{"compound": "gaseous SnMe2Et", "system": "name: ethyldimethyltin", "method": "ωB97X-D3(BJ)", "ZPVE [eV]": 3.726}
{"compound": "gaseous SiMeBr⁻", "system": "doublet, anion of: bromo(methyl)silicon", "method": "ωB97X-D3(BJ)", "ZPVE [eV]": 0.994, "harmonic frequency of the softest vibrational mode [cm^-1]": 176, "max. harmonic vib. freq. [cm^-1]": 3088}